First-principles data

Crystal & Symmetry & Case & Method & Remark & Maximum zone-center phonon frequency (no LO-TO splitting) [cm^-1] \\
\hline
zinc oxide & P6$_3$mc, No. 186 & biaxially strained by +1% in the (11$\bar{2}$0) plane, cell otherwise fixed & Tersoff (force field) & without LO-TO splitting & 658 \\